monoclinic Sr5Al2Sn7 in C2/m
functional: r²SCAN
states at the Fermi level per eV per atom of its element (Sr 4d): 0.34
states at the Fermi level per eV per atom of its element (Al 3p): 0.23
states at the Fermi level per eV per atom of its element (Sn 5s): 0.034
states at the Fermi level per eV per atom of its element (Sn 5p): 0.24

tetragonal Ba2PdZn3Sn4 in P-4m2
functional: r²SCAN
interband ε2 (0.5 eV): 63
interband ε2 (0.75 eV): 46
interband ε2 (1 eV): 30
interband ε2 (1.25 eV): 15
interband ε2 (1.5 eV): 12
interband ε2 (2 eV): 18